Relaxed structures from a DFT study of Li on Y's site in YAl3N4 (Cm)

They can include metastable forms and reference structures, such as a clean host or a free molecule. Learned potentials proposed many of the starting structures, and made any amorphous part.

A periodic cell (Al27LiN36Y8, charge -2), relaxed in r2SCAN:
72
Lattice="0 -9.8123 0 9.1326 0 5.0285 -8.6343 -4.9061 5.0669" pbc="T T T"
N 0.141 -8.293 1.272
N 0.14 -4.905 1.28
N 0.141 -1.517 1.273
Al 1.796 -8.238 2.032
Al 1.797 -1.568 2.034
Al 1.829 -4.904 2.053
Al -1.29 -8.228 2.392
Al -1.313 -4.908 2.422
Al -1.292 -1.586 2.392
N 4.746 -8.18 3.446
N -1.203 -6.556 3.411
N 4.715 -4.908 3.423
N -1.202 -3.26 3.41
N 4.747 -1.638 3.447
N -1.217 -9.814 3.469
N 1.283 -4.903 3.938
N -4.642 -9.809 3.963
N 1.291 -8.182 3.951
N -4.648 -6.523 3.98
N -4.644 -3.284 3.979
N 1.291 -1.624 3.953
Al -5.524 -11.455 4.478
Al 0.399 -9.809 4.471
Al -5.525 -8.166 4.48
Al 6.389 -8.22 4.471
Al 0.399 -6.548 4.458
Al -5.632 -4.903 4.519
Al 6.344 -4.903 4.452
Al 0.4 -3.258 4.458
Al 6.39 -1.585 4.472
Li 9.098 -9.81 5.014
Y 3.227 -8.166 5.03
Y -2.695 -6.529 5.038
Y 3.214 -4.905 5.035
Y -2.692 -3.284 5.038
Y 3.228 -1.646 5.031
Y -2.717 -9.812 5.051
Y -8.615 -8.075 5.055
N -2.571 -11.458 6.391
N 3.355 -9.812 6.371
N -2.571 -8.168 6.39
N 3.346 -6.532 6.396
N -2.524 -4.907 6.402
N 3.348 -3.28 6.396
N -5.824 -11.456 6.518
N 0.097 -9.809 6.516
N -5.824 -8.165 6.519
N 6.013 -8.177 6.513
N 0.106 -6.545 6.502
N 6.021 -4.905 6.497
N 0.108 -3.262 6.503
N 6.014 -1.631 6.512
N -5.753 -4.904 6.566
Al -0.861 -11.453 7.14
Al 5.061 -9.81 7.122
Al -0.862 -8.167 7.139
Al 5.058 -6.541 7.136
Al 5.059 -3.27 7.134
Al -0.821 -4.905 7.224
Al -4.048 -11.466 7.514
Al 1.875 -9.815 7.499
Al -4.049 -8.163 7.514
Al 1.86 -6.501 7.542
Al -4.006 -4.909 7.522
Al 1.858 -3.317 7.539
N 2.018 -11.451 8.458
N 2.017 -8.18 8.461
N 1.907 -4.909 8.539
N -1.426 -11.445 9.002
N -1.426 -8.173 9.003
N -1.371 -4.902 9.039
Y 0.518 -11.549 10.078

A periodic cell (Al27LiN36Y8), relaxed in r2SCAN with forces of up to 0.29 eV/Å left:
72
Lattice="0 -9.8123 0 9.1326 0 5.0285 -8.6343 -4.9061 5.0669" pbc="T T T"
Y 0.04 -6.872 0.129
Y 0.04 -2.95 0.126
N 0.136 -4.912 1.112
N 0.142 -9.01 1.347
N 0.143 -0.818 1.346
Al 1.788 -4.912 2.007
Al 1.896 -8.374 2.103
Al 1.897 -1.454 2.103
Al -1.302 -4.911 2.294
Al -1.377 -11.275 2.444
Al -1.377 -8.364 2.443
N -1.098 -6.618 3.22
N -1.1 -3.207 3.224
N 4.752 -4.915 3.392
N 4.734 -8.204 3.466
N 4.735 -1.625 3.465
N -1.31 -9.82 3.627
N 1.301 -11.413 3.939
N 1.301 -8.23 3.94
N 1.297 -4.915 3.884
N -4.706 -9.821 4.016
N -4.61 -6.554 3.977
N -4.613 -3.272 3.977
Al 0.447 -6.571 4.4
Al 0.446 -3.259 4.4
Al -5.565 -11.487 4.485
Al -5.562 -8.154 4.483
Al 6.377 -8.241 4.45
Al -5.568 -4.915 4.494
Al 6.409 -4.913 4.457
Al 6.376 -1.587 4.452
Al 0.37 -9.822 4.551
Y -2.604 -6.569 4.955
Y 3.236 -4.914 5.016
Y -2.608 -3.268 4.958
Y 3.222 -11.436 5.074
Y 3.222 -8.207 5.075
Y -2.82 -9.821 5.191
N -2.521 -4.919 6.297
N -2.566 -11.536 6.425
N -2.568 -8.11 6.426
N 0.108 -6.555 6.442
N 3.344 -6.544 6.389
N 0.11 -3.277 6.441
N 3.341 -3.286 6.391
N -5.936 -11.529 6.518
N 3.292 -9.822 6.46
N 6.011 -8.221 6.517
N -5.934 -8.109 6.516
N 6.017 -4.913 6.482
N 6.011 -1.607 6.518
N 0.082 -9.822 6.552
N -5.658 -4.913 6.553
Al 5.055 -6.552 7.125
Al -0.832 -4.915 7.127
Al 5.052 -3.276 7.125
Al -0.839 -11.484 7.172
Al 5.007 -9.819 7.173
Al -0.84 -8.161 7.172
Al -4.046 -11.511 7.535
Al -4.048 -8.13 7.536
Al 1.847 -6.506 7.513
Al -3.938 -4.915 7.499
Al 1.845 -3.327 7.517
Al 1.806 -9.822 7.592
N 1.914 -11.499 8.54
N 1.916 -8.145 8.539
N 1.947 -4.918 8.519
N -1.389 -4.914 8.957
N -1.344 -11.487 9.061
N -1.344 -8.152 9.061
Li 0.411 -4.911 9.703

A periodic cell (Al27LiN36Y8, charge +2), relaxed in r2SCAN with forces of up to 0.93 eV/Å left:
72
Lattice="0 -9.8123 0 9.1326 0 5.0285 -8.6343 -4.9061 5.0669" pbc="T T T"
Y 0.035 -6.836 0.158
Y 0.038 -2.972 0.154
N 0.14 -4.904 1.117
N 0.185 -10.472 1.498
N 0.181 -9.155 1.494
Al 1.822 -4.904 2.003
Al 2.126 -8.307 2.109
Al 2.117 -1.501 2.105
Al -1.338 -4.904 2.29
Al -1.511 -11.3 2.513
Al -1.512 -8.325 2.508
N -1.124 -6.608 3.208
N -1.127 -3.204 3.215
N 4.767 -4.904 3.407
N 4.696 -8.192 3.479
N 4.696 -1.616 3.482
N -1.363 -9.811 3.633
N 1.264 -8.236 3.826
N 1.259 -1.574 3.824
N 1.298 -4.906 3.859
N -4.718 -9.811 3.996
N -4.608 -6.548 3.969
N -4.612 -3.262 3.968
Al 0.43 -6.544 4.368
Al 0.427 -3.269 4.369
Al -5.564 -11.475 4.462
Al 0.332 -9.811 4.534
Al 6.356 -8.218 4.463
Al -5.562 -8.147 4.461
Al -5.538 -4.907 4.47
Al 6.413 -4.904 4.47
Al 6.355 -1.59 4.467
Y -2.617 -6.548 4.981
Y 3.237 -4.91 5.021
Y -2.623 -3.267 4.985
Y 3.162 -11.434 5.087
Y 3.169 -8.198 5.087
Y -2.864 -9.811 5.228
N -2.496 -4.908 6.326
N -2.545 -11.53 6.438
N -2.548 -8.094 6.439
N 0.127 -6.549 6.421
N 3.329 -6.54 6.394
N 0.13 -3.264 6.422
N 3.328 -3.279 6.395
N -5.896 -11.502 6.502
N 5.993 -11.412 6.508
N 0.096 -9.812 6.53
N 3.271 -9.817 6.453
N 5.989 -8.212 6.507
N -5.898 -8.118 6.501
N -5.596 -4.906 6.521
N 6.008 -4.904 6.476
Al 5.039 -6.533 7.123
Al -0.81 -4.906 7.119
Al 5.038 -3.278 7.124
Al -0.82 -11.476 7.171
Al 4.978 -9.812 7.168
Al -0.821 -8.148 7.171
Al 1.841 -6.502 7.518
Al -3.897 -4.906 7.521
Al 1.841 -3.314 7.522
Al -3.998 -11.484 7.564
Al 1.796 -9.815 7.602
Al -3.999 -8.135 7.566
N 1.891 -11.493 8.561
N 1.893 -8.137 8.557
N 1.939 -4.91 8.553
N -1.382 -4.903 8.988
N -1.335 -11.482 9.074
N -1.334 -8.137 9.074
Li 0.398 -4.909 9.604

A periodic cell (Al27LiN36Y8, charge -1, atomic moments summing to 0.8 μB), relaxed in r2SCAN with forces of up to 0.11 eV/Å left:
72
Lattice="0 -9.8123 0 9.1326 0 5.0285 -8.6343 -4.9061 5.0669" pbc="T T T"
Y 0.034 -6.713 0.025
Y 0.035 -3.097 0.024
N 0.14 -4.906 1.222
N 0.143 -8.456 1.305
N 0.144 -1.354 1.304
Al 1.82 -4.904 2.042
Al 1.844 -8.271 2.071
Al 1.843 -1.535 2.071
Al -1.336 -11.365 2.418
Al -1.337 -8.261 2.42
Al -1.314 -4.907 2.377
N -1.169 -6.564 3.351
N 4.731 -4.908 3.414
N -1.168 -3.249 3.351
N -1.242 -9.813 3.513
N 4.743 -8.183 3.45
N 4.743 -1.635 3.45
N 1.289 -4.903 3.919
N 1.298 -11.427 3.954
N -4.663 -9.81 3.978
N 1.298 -8.192 3.953
N -4.637 -6.531 3.982
N -4.638 -3.275 3.98
Al 0.416 -6.549 4.446
Al 0.416 -3.257 4.446
Al -5.537 -11.459 4.481
Al 0.394 -9.809 4.498
Al -5.536 -8.161 4.481
Al 6.382 -8.224 4.462
Al -5.611 -4.904 4.514
Al 6.366 -4.903 4.452
Al 6.383 -1.583 4.462
Y 3.23 -8.175 5.048
Y -2.664 -6.536 5.009
Y 3.221 -4.905 5.029
Y -2.665 -3.279 5.008
Y 3.231 -1.635 5.048
Y -2.747 -9.814 5.091
N -2.57 -11.48 6.401
N 3.333 -9.812 6.402
N -2.57 -8.148 6.401
N 3.341 -6.53 6.399
N -2.527 -4.907 6.371
N 3.341 -3.28 6.398
N -5.859 -11.472 6.521
N 0.089 -9.811 6.521
N 6.012 -8.185 6.514
N -5.86 -8.147 6.522
N 0.104 -6.545 6.482
N 6.018 -4.904 6.49
N 0.105 -3.265 6.483
N 6.012 -1.622 6.513
N -5.728 -4.903 6.566
Al -0.854 -11.46 7.148
Al 5.043 -9.81 7.136
Al -0.854 -8.163 7.148
Al 5.052 -6.537 7.133
Al 5.053 -3.271 7.132
Al -0.827 -4.904 7.192
Al -4.05 -11.474 7.518
Al 1.849 -9.815 7.521
Al -4.05 -8.154 7.518
Al 1.85 -6.497 7.53
Al -3.986 -4.909 7.518
Al 1.85 -3.32 7.53
N 1.978 -11.459 8.483
N 1.979 -8.17 8.482
N 1.915 -4.909 8.54
N -1.392 -11.454 9.022
N -1.392 -8.165 9.022
N -1.374 -4.903 9.014
Li 0.44 -4.902 9.942

A periodic cell (Al27LiN36Y8, charge +1, atomic moments summing to 0.7 μB), relaxed in r2SCAN with forces of up to 0.22 eV/Å left:
72
Lattice="0 -9.8123 0 9.1326 0 5.0285 -8.6343 -4.9061 5.0669" pbc="T T T"
Y 0.037 -6.857 0.146
Y 0.038 -2.967 0.142
N 0.137 -4.912 1.106
N 0.158 -9.108 1.42
N 0.158 -0.721 1.421
Al 1.801 -4.913 2.004
Al 2.002 -8.351 2.107
Al 2 -1.477 2.106
Al -1.318 -4.912 2.285
Al -1.448 -11.287 2.473
Al -1.446 -8.351 2.47
N -1.106 -6.62 3.203
N -1.107 -3.206 3.206
N 4.757 -4.914 3.394
N 4.722 -8.203 3.47
N 4.722 -1.625 3.468
N -1.334 -9.819 3.628
N 1.292 -8.233 3.892
N 1.297 -4.914 3.869
N 1.291 -1.597 3.892
N -4.714 -9.819 4.008
N -4.607 -6.557 3.972
N -4.61 -3.271 3.972
Al 0.444 -6.565 4.381
Al 0.442 -3.264 4.382
Al -5.565 -11.487 4.475
Al 0.361 -9.821 4.535
Al -5.564 -8.153 4.475
Al 6.368 -8.235 4.453
Al -5.549 -4.915 4.482
Al 6.411 -4.913 4.458
Al 6.366 -1.593 4.454
Y -2.604 -6.559 4.962
Y 3.234 -4.918 5.018
Y -2.607 -3.272 4.963
Y 3.203 -11.433 5.082
Y 3.203 -8.209 5.081
Y -2.841 -9.823 5.208
N -2.51 -4.917 6.307
N -2.557 -11.541 6.43
N -2.558 -8.105 6.428
N 0.116 -6.555 6.43
N 3.336 -6.545 6.393
N 0.119 -3.277 6.431
N 3.334 -3.288 6.394
N -5.923 -11.526 6.512
N 0.083 -9.822 6.537
N 3.277 -9.822 6.461
N 6 -8.222 6.511
N -5.923 -8.113 6.512
N -5.628 -4.915 6.536
N 6.011 -4.912 6.475
N 6.001 -1.605 6.51
Al 5.047 -6.546 7.123
Al -0.822 -4.915 7.12
Al 5.045 -3.281 7.124
Al -0.83 -11.485 7.169
Al 4.988 -9.819 7.172
Al -0.831 -8.159 7.169
Al -4.027 -11.505 7.544
Al -4.027 -8.136 7.543
Al 1.843 -6.508 7.515
Al -3.919 -4.914 7.505
Al 1.842 -3.324 7.518
Al 1.794 -9.822 7.595
N 1.903 -8.145 8.55
N 1.944 -4.918 8.537
N 1.902 -11.5 8.552
N -1.381 -4.914 8.97
N -1.338 -11.49 9.065
N -1.337 -8.149 9.065
Li 0.406 -4.914 9.647

A periodic cell (Al54LiN72Y17, charge -2), relaxed in r2SCAN:
144
Lattice="-6.4205 -3.2708 -10.0826 -5.9223 -11.4476 0.0128 -11.8446 6.5415 0.0256" pbc="T T T"
Y -12.324 -8.247 -10.068
Y -12.301 -4.931 -10.064
Y -12.301 -1.634 -10.063
Y -18.279 -9.801 -10.041
Y -18.283 -6.526 -10.049
N -12.19 -13.231 -8.776
N -12.188 -9.905 -8.75
N -18.121 1.786 -8.769
N -18.086 -8.162 -8.699
N -12.193 -6.586 -8.729
N -18.11 -4.872 -8.724
N -12.204 -3.282 -8.72
N -18.119 -1.543 -8.747
N -12.191 0.005 -8.712
N -15.437 -9.821 -8.59
N -9.53 -8.188 -8.62
N -15.436 -6.536 -8.589
N -21.359 -4.927 -8.591
N -9.543 -4.907 -8.608
N -15.452 -3.252 -8.596
N -9.539 -1.646 -8.606
N -15.442 0.028 -8.6
N -21.294 -8.175 -8.545
Al -10.488 -9.853 -7.998
Al -16.39 -8.179 -7.96
Al -22.379 -6.616 -7.998
Al -10.481 -6.548 -7.992
Al -16.412 -4.892 -7.971
Al -10.488 -3.277 -7.983
Al -16.425 -1.585 -7.986
Al -10.477 -0.014 -7.98
Al -16.466 1.719 -8.018
Al -7.712 -4.84 -7.685
Al -7.707 -1.705 -7.682
Al -13.656 -9.858 -7.626
Al -19.576 -8.167 -7.589
Al -13.669 -6.56 -7.614
Al -19.596 -4.9 -7.61
Al -13.684 -3.269 -7.611
Al -19.59 -1.6 -7.624
Al -13.685 0.013 -7.611
N -7.63 -6.507 -6.666
N -13.537 -11.488 -6.643
N -13.542 -8.206 -6.633
N -19.438 -6.526 -6.608
N -13.555 -4.918 -6.627
N -7.65 -3.271 -6.594
N -19.464 -3.248 -6.637
N -13.561 -1.632 -6.617
N -13.517 1.64 -6.614
N -11.036 -9.825 -6.115
N -16.948 -8.175 -6.087
N -11.053 -6.547 -6.114
N -16.967 -4.891 -6.103
N -11.068 -3.275 -6.11
N -5.115 -1.65 -6.121
N -16.979 -1.617 -6.114
N -11.038 -0.01 -6.103
N -16.979 1.65 -6.106
Al -11.927 -11.471 -5.618
Al -11.928 -8.192 -5.602
Al -17.845 -6.534 -5.564
Al -6.023 -6.518 -5.637
Al -11.945 -4.913 -5.595
Al -17.862 -3.256 -5.585
Al -6.022 -3.267 -5.609
Al -11.946 -1.635 -5.592
Al -11.919 1.633 -5.585
Y -9.098 -9.815 -5.024
Y -15.026 -8.174 -4.991
Y -20.946 -6.533 -5.005
Y -9.111 -6.531 -5.046
Y -15.052 -4.906 -5.001
Y -9.143 -3.27 -5.015
Y -15.067 -1.643 -5.001
Y -9.096 -0.014 -5.037
Y -15.049 1.64 -5.04
N -8.945 -11.446 -3.673
N -8.983 -8.163 -3.692
N -8.986 -4.91 -3.668
N -14.918 -3.279 -3.653
N -8.977 -1.636 -3.662
N -14.9 0.01 -3.678
N -8.968 1.619 -3.68
N -14.895 3.266 -3.68
N -12.237 -8.177 -3.553
N -14.913 -6.532 -3.648
N -6.316 -6.531 -3.577
N -18.159 -3.257 -3.557
N -6.308 -3.27 -3.552
N -6.301 -0.006 -3.57
N -12.223 1.63 -3.552
N -18.15 -6.547 -3.546
N -12.237 -4.908 -3.548
N -12.237 -1.641 -3.545
Al -7.274 -8.175 -2.94
Al -13.213 -6.536 -2.906
Al -7.274 -4.903 -2.936
Al -13.219 -3.279 -2.91
Al -7.263 -1.637 -2.932
Al -13.199 0.004 -2.929
Al -7.262 1.626 -2.936
Al -13.192 3.276 -2.925
Al -19.08 -4.904 -2.828
Al -10.452 -8.181 -2.564
Al -10.466 -4.912 -2.558
Al -4.522 -3.265 -2.579
Al -10.463 -1.635 -2.558
Al -16.385 -0.001 -2.559
Al -4.507 -0.001 -2.581
Al -10.454 1.639 -2.565
Al -16.401 -6.499 -2.505
Al -16.406 -3.312 -2.509
N -10.321 -9.816 -1.587
N -10.351 -6.546 -1.569
N -4.414 -4.903 -1.603
N -10.345 -3.274 -1.569
N -16.251 -1.626 -1.59
N -4.396 -1.63 -1.598
N -10.328 -0.002 -1.579
N -10.318 3.263 -1.598
N -16.363 -4.904 -1.507
N -7.849 -8.179 -1.078
N -7.842 -4.91 -1.063
N -7.826 -1.637 -1.057
N -13.759 0.003 -1.064
N -1.858 0.002 -1.052
N -7.819 1.634 -1.064
N -13.769 3.275 -1.066
N -13.781 -6.528 -1.045
N -13.786 -3.281 -1.05
Al -8.669 -9.866 -0.553
Al -8.722 -6.561 -0.55
Al -2.746 -1.581 -0.566
Al -14.64 1.65 -0.551
Al -8.727 3.275 -0.554
Al -14.767 -4.904 -0.504
Al -8.723 -3.274 -0.546
Al -14.655 -1.634 -0.547
Al -8.715 0.003 -0.549
Y -5.905 -8.349 0.002
Li -0.037 0.003 -0.006
Y -11.833 0.062 0.026
Y -11.827 3.444 0.009

A periodic cell (Al54LiN72Y17), relaxed in r2SCAN with forces of up to 0.16 eV/Å left:
144
Lattice="-6.4205 -3.2708 -10.0826 -5.9223 -11.4476 0.0128 -11.8446 6.5415 0.0256" pbc="T T T"
Y -12.308 -11.904 -9.998
Y -18.225 0.456 -9.981
N -12.185 -10.083 -8.829
N -12.191 -6.636 -8.766
N -18.127 -4.823 -8.77
N -12.234 -3.294 -8.771
N -18.128 -1.367 -8.818
N -18.064 -8.152 -8.742
N -6.262 -4.084 -8.724
N -6.259 -2.457 -8.722
N -12.205 -0.003 -8.74
N -15.432 -9.843 -8.614
N -21.203 -8.174 -8.56
N -9.543 -8.21 -8.641
N -15.443 -6.529 -8.621
N -21.419 -5.005 -8.606
N -9.536 -4.894 -8.624
N -15.483 -3.215 -8.623
N -9.532 -1.676 -8.624
N -15.511 0.111 -8.621
Al -10.504 -9.903 -8.03
Al -16.378 -8.179 -7.995
Al -10.494 -6.571 -8.014
Al -16.427 -4.872 -8.005
Al -10.542 -3.285 -8.008
Al -16.448 -1.536 -8.018
Al -10.491 -0.017 -8.004
Al -16.348 1.821 -7.951
Al -22.264 -6.717 -7.939
Al -13.651 -9.917 -7.692
Al -13.678 -6.583 -7.661
Al -19.594 -1.552 -7.684
Al -19.503 -8.162 -7.589
Al -19.587 -4.892 -7.632
Al -7.807 -4.734 -7.629
Al -13.701 -3.268 -7.641
Al -7.801 -1.819 -7.628
Al -13.684 0.033 -7.623
N -7.58 -6.418 -6.765
N -13.484 -11.585 -6.748
N -13.527 -8.262 -6.698
N -13.568 -4.94 -6.666
N -19.467 -3.205 -6.696
N -13.58 -1.618 -6.652
N -19.436 -6.509 -6.626
N -13.517 1.646 -6.614
N -7.713 -3.277 -6.47
N -11.041 -9.852 -6.159
N -11.115 -3.281 -6.152
N -16.996 -1.595 -6.155
N -16.953 -8.172 -6.116
N -11.032 -6.562 -6.133
N -16.975 -4.875 -6.135
N -5.093 -1.683 -6.138
N -11.019 -0.014 -6.119
N -16.947 1.68 -6.114
Al -11.902 -11.497 -5.651
Al -11.924 -8.211 -5.641
Al -17.838 -6.524 -5.589
Al -11.96 -4.935 -5.63
Al -17.868 -3.24 -5.628
Al -11.963 -1.628 -5.62
Al -17.842 0.05 -5.639
Al -11.906 1.631 -5.589
Al -6.037 -3.27 -5.549
Y -9.1 -9.804 -5.064
Y -9.065 -6.531 -5.086
Y -9.052 -0.001 -5.083
Y -15.017 -8.173 -5.047
Y -20.919 -6.555 -4.993
Y -15.058 -4.905 -5.031
Y -9.258 -3.271 -4.95
Y -15.084 -1.641 -5.031
Y -15.016 1.633 -4.99
N -8.975 -11.434 -3.712
N -8.972 -8.16 -3.708
N -14.939 -6.544 -3.676
N -8.993 -4.948 -3.676
N -14.936 -3.272 -3.673
N -8.997 -1.592 -3.679
N -14.923 -0.026 -3.661
N -9.012 1.636 -3.707
N -12.254 -8.183 -3.593
N -18.166 -6.537 -3.575
N -6.316 -6.528 -3.604
N -12.249 -4.918 -3.577
N -18.167 -3.258 -3.594
N -12.248 -1.647 -3.574
N -6.33 -0.002 -3.611
N -12.247 1.626 -3.563
N -14.884 3.266 -3.636
N -6.313 -3.267 -3.548
Al -7.298 1.64 -2.967
Al -7.258 -8.176 -2.945
Al -13.227 -6.541 -2.944
Al -19.107 -4.897 -2.898
Al -7.282 -4.911 -2.942
Al -13.224 -3.281 -2.94
Al -7.288 -1.627 -2.946
Al -13.21 -0.018 -2.93
Al -13.168 3.275 -2.901
Al -10.467 -8.179 -2.605
Al -16.426 -6.498 -2.553
Al -10.475 -4.94 -2.566
Al -16.424 -3.308 -2.553
Al -4.542 -3.267 -2.578
Al -10.484 -1.615 -2.569
Al -4.535 0.003 -2.615
Al -10.493 1.648 -2.577
Al -16.406 -0.011 -2.546
N -10.335 -9.812 -1.616
N -10.337 -6.574 -1.579
N -4.408 -4.897 -1.602
N -10.35 -3.28 -1.608
N -4.408 -1.621 -1.614
N -10.362 0.008 -1.591
N -10.425 3.284 -1.561
N -16.36 -4.903 -1.535
N -16.343 -1.646 -1.538
N -7.769 -8.211 -1.055
N -13.797 -6.532 -1.084
N -7.835 -4.923 -1.073
N -13.797 -3.277 -1.08
N -7.852 -1.63 -1.079
N -13.778 -0.01 -1.061
N -1.874 0.001 -1.107
N -7.869 1.657 -1.093
N -13.691 3.297 -1.016
Al -8.702 -9.87 -0.599
Al -8.703 -6.587 -0.561
Al -14.738 -4.901 -0.554
Al -8.731 -3.285 -0.572
Al -14.678 -1.644 -0.564
Al -2.777 -1.578 -0.601
Al -8.745 0.009 -0.572
Al -14.63 1.662 -0.553
Al -8.767 3.294 -0.586
Li -17.864 -4.906 -0.327
Y -11.864 -6.526 0.01
Y -5.898 -5.067 0.004
Y -11.861 -3.229 0.002
Y -5.913 -1.697 -0.01
Y -11.845 0.158 0.016
Y -5.922 1.632 -0.024

A periodic cell (Al54LiN72Y17, charge +2), relaxed in r2SCAN with forces of up to 0.29 eV/Å left:
144
Lattice="-6.4205 -3.2708 -10.0826 -5.9223 -11.4476 0.0128 -11.8446 6.5415 0.0256" pbc="T T T"
Y -12.281 -11.881 -9.938
Y -18.203 0.435 -9.922
N -12.167 -10.079 -8.817
N -18.036 -8.147 -8.751
N -12.192 -6.645 -8.772
N -18.104 -4.816 -8.774
N -12.243 -3.295 -8.784
N -18.108 -1.369 -8.808
N -12.194 0.004 -8.748
N -15.419 -9.837 -8.617
N -21.12 -8.171 -8.597
N -9.529 -8.209 -8.644
N -15.43 -6.527 -8.63
N -21.365 -4.973 -8.623
N -9.555 -4.894 -8.629
N -6.215 -3.918 -8.594
N -15.47 -3.218 -8.631
N -6.218 -2.623 -8.595
N -9.55 -1.672 -8.628
N -15.463 0.086 -8.641
Al -10.474 -9.884 -8.03
Al -16.359 -8.169 -8.002
Al -10.509 -6.592 -8.01
Al -16.406 -4.874 -8.009
Al -10.576 -3.283 -8.003
Al -16.413 -1.559 -8.019
Al -10.497 0.01 -8.003
Al -21.992 -6.652 -7.929
Al -16.087 1.766 -7.942
Al -13.659 -9.899 -7.696
Al -13.677 -6.584 -7.664
Al -19.596 -1.56 -7.687
Al -19.427 -8.16 -7.572
Al -19.527 -4.859 -7.615
Al -7.949 -4.767 -7.568
Al -13.699 -3.278 -7.643
Al -7.941 -1.784 -7.57
Al -13.637 0.005 -7.609
N -13.501 -11.58 -6.76
N -7.592 -6.419 -6.773
N -13.532 -8.265 -6.693
N -13.572 -4.946 -6.665
N -19.455 -3.187 -6.681
N -19.484 -6.497 -6.62
N -13.575 -1.631 -6.65
N -13.567 1.64 -6.61
N -7.758 -3.275 -6.478
N -5.114 -1.697 -6.263
N -11.032 -9.855 -6.171
N -11.12 -3.284 -6.157
N -16.981 -1.588 -6.165
N -16.967 1.699 -6.234
N -16.995 -8.166 -6.123
N -11.029 -6.57 -6.135
N -16.986 -4.878 -6.136
N -11.036 -0.002 -6.122
Al -11.913 -11.48 -5.684
Al -17.846 0.035 -5.667
Al -11.928 -8.212 -5.638
Al -17.854 -6.513 -5.573
Al -11.964 -4.943 -5.632
Al -6.062 -3.268 -5.584
Al -17.854 -3.233 -5.616
Al -11.963 -1.63 -5.617
Al -11.927 1.634 -5.574
Y -9.096 -9.804 -5.054
Y -15.043 -8.159 -5.058
Y -9.07 -6.552 -5.068
Y -9.07 0.023 -5.076
Y -15.062 -4.904 -5.028
Y -15.07 -1.648 -5.023
Y -15.055 1.633 -4.969
Y -15.037 4.893 -4.986
Y -9.292 -3.274 -4.916
N -8.958 -11.439 -3.702
N -8.944 -8.173 -3.687
N -14.937 -6.543 -3.669
N -8.973 -4.961 -3.679
N -14.927 -3.276 -3.659
N -8.984 -1.576 -3.689
N -14.91 -0.027 -3.66
N -9.008 1.66 -3.709
N -12.232 -8.186 -3.599
N -18.153 -6.529 -3.559
N -6.286 -6.521 -3.628
N -12.232 -4.922 -3.584
N -18.143 -3.26 -3.579
N -6.283 -3.264 -3.595
N -12.233 -1.645 -3.583
N -6.306 -0.008 -3.645
N -12.238 1.633 -3.56
N -14.862 3.268 -3.634
Al -13.211 -6.545 -2.957
Al -7.263 -4.915 -2.956
Al -7.274 -1.62 -2.966
Al -7.287 1.649 -2.984
Al -7.229 -8.179 -2.934
Al -19.093 -4.895 -2.902
Al -13.201 -3.281 -2.948
Al -13.191 -0.015 -2.935
Al -13.145 3.279 -2.891
Al -10.454 -8.183 -2.602
Al -10.459 -4.95 -2.564
Al -4.527 -3.264 -2.577
Al -10.47 -1.61 -2.57
Al -4.53 0.007 -2.616
Al -10.483 1.653 -2.571
Al -16.413 -6.505 -2.539
Al -16.409 -3.298 -2.539
Al -16.389 -0.012 -2.54
N -10.313 -9.817 -1.614
N -10.315 -6.581 -1.579
N -4.391 -4.889 -1.608
N -10.331 -3.281 -1.625
N -4.39 -1.619 -1.619
N -10.348 0.01 -1.597
N -16.332 -4.9 -1.499
N -16.343 -1.639 -1.505
N -10.432 3.285 -1.527
N -13.777 -6.538 -1.099
N -7.813 -4.923 -1.088
N -13.769 -3.268 -1.089
N -7.833 -1.632 -1.1
N -13.76 -0.002 -1.069
N -1.836 0.003 -1.073
N -7.853 1.653 -1.112
N -7.725 -8.211 -1.031
N -13.657 3.305 -0.995
Al -8.692 -9.856 -0.6
Al -8.685 -6.583 -0.565
Al -14.677 -4.898 -0.585
Al -8.713 -3.285 -0.587
Al -14.646 -1.633 -0.58
Al -2.77 -1.586 -0.602
Al -8.726 0.005 -0.586
Al -14.613 1.665 -0.556
Al -8.741 3.286 -0.608
Li -17.845 -4.906 -0.449
Y -11.848 -6.521 0.002
Y -5.885 -5.068 -0.007
Y -11.831 -3.222 -0.005
Y -5.907 -1.702 -0.016
Y -11.826 0.159 0.007
Y -5.916 1.636 -0.033
